Computed values

Compound	Case	Functional	Remark	Initial-state S 2p core-level binding energy shift relative to the pristine crystal for an atom 1.4 Å from the defect center [eV]	Initial-state S 2p BE shift vs. the perfect crystal (avg. of 2 atoms, 3.0 Å from defect center) [eV]	Initial-state S 2p BE shift vs. the perfect crystal (avg. of 2 atoms, 3.2 Å from defect center) [eV]	Initial-state S 2p core-level binding energy shift relative to the pristine crystal for an atom 4.0 Å from the defect center [eV]	Initial-state S 2p core-level binding energy shift relative to the pristine crystal for an atom 4.3 Å from the defect center [eV]	Initial-state Zn 2p BE shift vs. the perfect crystal (avg. of 2 atoms, 5.0 Å from defect center) [eV]
zinc-blende ZnS	Na_Zn–Al_Zn, q = 0	DFT (r2SCAN)	such values missed their lab check, which had only other elements	-0.29	0.37	-0.78	0.38	-0.86	0.19